Calculations on a gain peak (mostly the antisymmetric deformation of CH3 bonded to Si) in the infrared difference spectrum (after less before, reacting groups only, field normal to the surface, 20 cm-1 line width) of the step O-H* + SiMe3Cl → O-SiMe2Cl* + CH4 on a-SiO2 with 4.1 surface OH sites per nm² (1.5 nm² supercell) with r2SCAN+rVV10 (remark: not checked against measurements; one small patch, and a learned potential made the glass; the product may have lower forms) yield an integrated absorption intensity A gained per cell, as for one IR line of equal height of 6.3 km/mol. With r2SCAN+rVV10, we obtain for a gain peak (mostly the antisymmetric N-H stretch of NH2 bonded to Si) in the infrared difference spectrum (after less before, reacting groups only, field normal to the surface, 20 cm-1 line width) of the step N-H* + SiMe3(NMe2) → N-SiMe3* + HNMe2 on Si(100)-(2×1), with one NH2 and one H on each dimer, and every NH2 on the same side of the row (1.2 nm² cell) (remark: not checked against measurements; this method's intensities are noisy on Si and Ge, and weak ones by twofold or more; the product may have lower forms) an integrated absorption intensity A gained per cell, as for one IR line of equal height of 2.3 km/mol.